Simulation summary

formula & symmetry & system & functional & remark & activation energy of diffusion at a fixed vacancy concentration [eV] \\
\hline
ZrN & Fm-3m & Al migration by the vacancy mechanism, on N's site, paired with a vacancy of N & PBEsol on r2SCAN geometries & the same calculation in r2SCAN missed its lab check & 2.32 \\
tetragonal Ti$_2$N & P4$_2$/mnm & vacancy-assisted Pt migration, occupying the Ti lattice site, associated with a missing Ti atom & optB86b-vdW on r2SCAN geometries & the same calculation in r2SCAN missed its lab check & 1.55 \\
cubic NiAl & Pm$\bar{3}$m & vacancy-assisted Rh migration, occupying the Ni lattice site, associated with a missing Ni atom & PBEsol on r2SCAN geometries & the same calculation in r2SCAN missed its lab check & 3.05 \\
TaSi2 & P6222 & Cu migration by the vacancy mechanism, on Ta's site, paired with a vacancy of Ta & optB86b-vdW on r2SCAN geometries & the same calculation in r2SCAN missed its lab check; an upper bound & 5.04 \\